## cobalt disilicide [Fm-3m], carbon atoms inserted at random interstitial positions, 5.8 defects per 100 lattice sites, starting position selected by DFT screening
GGA-PBEsol results
remark: the interstitials may not be on their most stable site
typical distance from C to the nearest C: 3.88 Å
typical distance from C to the nearest Co: 1.83 Å
typical distance from C to the nearest Si: 1.78 Å
typical distance from Co to the nearest Co: 3.69 Å
typical distance from Co to the nearest Si: 2.25 Å
typical distance from Si to the nearest Si: 2.58 Å

## Ru72Ta18C10 (amorphous), rapidly cooled from the liquid state
GGA-PBEsol results
remark: a learned potential made the glass
typical distance from C to the nearest C: 3.47 Å
typical distance from C to the nearest Ta: 2.31 Å
typical distance from C to the nearest Ru: 2.00 Å
typical distance from Ta to the nearest Ta: 3.10 Å
typical distance from Ta to the nearest Ru: 2.55 Å
typical distance from Ru to the nearest Ru: 2.54 Å